First-principles data

[DFT-LDA] In2O3 (space group Pbcn), +0.5% biaxial strain in the (001) plane: m_e* = 0.13 m0; vs expt.: unstrained In2O3 (Ia-3): electron mass 0.3 m_e (crystalline)
[DFT (PBEsol)] ZrSiC2 (space group P6_3mc), -2.4% biaxial strain in the (0001) plane: m_e* = 0.43 m0
[LAK] Sc4InN5 (space group R-3m): m_e* = 0.44 m0
[DFT (PBE)] ZnSO4 (space group F-43m): m_e* = 0.50 m0
[DFT (r2SCAN)] NaLaHfTiO6 (space group F-43m) (remark: doubtful): m_e* = 0.67 m0
[DFT (PBEsol)] Sr2ScNbO6 (space group P4/mmm) (remark: doubtful): m_e* = 0.42 m0
[DFT (PBE)] MgCd2HgSe4 (space group Pmm2), +3% uniaxial strain along [010], other dimensions held: m_e* = 0.06 m0
[DFT (PBEsol)] Li2MgGeO4 (space group C2/m): m_e* = 0.42 m0
[rev-vdW-DF2] ZnSn5O6 (space group P4mm): m_e* = 0.41 m0
[GLLB-SC] BaPb2As2O8 (space group P1), +2% biaxial strain in the (010) plane: m_e* = 0.57 m0
[DFT (r2SCAN)] ordered Al0.5Sc0.25In0.25N (space group P2/m), +1.6% uniaxial strain along [001] (remark: doubtful): m_e* = 0.58 m0
[DFT-LDA] Zr2As3PS12 (space group Pm), +2.25% shear strain between [001] and [010]: m_e* = 0.75 m0
[DFT (PBEsol)] thortveitite-type In2Ge2O7 (space group C2/m): m_e* = 0.24 m0
[DFT (PBEsol)] Ba2LiGaO4 (space group P4/mmm): m_e* = 0.31 m0
[DFT (r2SCAN)] Ga5AlN6 (space group R3): m_e* = 0.21 m0
[DFT (PBEsol)] TaVMoO8 (space group Cm), -2% uniaxial strain along [001]: m_e* = 1.10 m0
[DFT (PBE)] Cs3ClBr2 (space group P-6m2): m_e* = 0.41 m0
[optB86b-vdW] Ba2TiOF6 (space group Cc), +3% uniaxial strain along [010] (remark: doubtful): m_e* = 4.71 m0
[DFT (PBE)] pyrite-type SnO2, at 4 GPa: m_e* = 0.14 m0; vs expt.: SnO2 (P42/mnm) at ambient pressure: electron mass 0.3 m_e (density-of-states)
[PBEsol+D3] ordered Mg0.375Zn0.625O (space group Pm), +1.5% shear strain between [001] and [010] (remark: doubtful: the differences between the cells may be largely numerical noise or rounding): m_e* = 0.24 m0
[DFT (PBEsol)] Li2PNO2 (space group Cmc21), +2% biaxial strain in the (010) plane: m_e* = 0.58 m0
[DFT (PBE)] In2Te5 (space group I4/m) (remark: doubtful): m_e* = 0.33 m0
[DFT (PBE)] ordered Ge0.2Si0.8 (space group R3m), -1.5% uniaxial strain along [11-20]: m_e* = 0.26 m0
[DFT (r2SCAN)] ordered Mg0.5Cd0.5SnO3 (space group Cm), -3% uniaxial strain along [100]: m_e* = 0.25 m0
[revPBE+D3(BJ)] body-centered tetragonal ZnO: m_e* = 0.17 m0; vs expt.: ZnO (wurtzite, P63mc): electron mass 0.24 m_e
[DFT (PBEsol)] orthorhombic tridymite (SiO2) (space group C222_1), +2% biaxial strain in the (001) plane, other dimensions held: m_e* = 0.55 m0; vs expt.: SiO2 (amorphous): electron mass 0.5 m_e (film, tunnelling effective mass, thermally grown thin oxide, Fowler-Nordheim tunnelling)
[DFT (r2SCAN)] CuGaSSe (space group Cc), +2.4% biaxial strain in the (100) plane: m_e* = 0.10 m0
[DFT (PBE)] Ge3SiO8 (space group Immm): m_e* = 0.25 m0
[DFT (PBEsol)] Ga2AlP3 (space group P3m1), on the lattice of Ga2AlAs3: m_e* = 0.08 m0
[DFT-LDA] K2TeBr6 (space group Fm-3m), at 2 GPa: m_e* = 0.26 m0
[r2SCAN+D4] BiBr (space group C2/m): m_e* = 0.22 m0
[DFT (PBEsol)] MgNi3O4 (space group R-3m): m_e* = 1.19 m0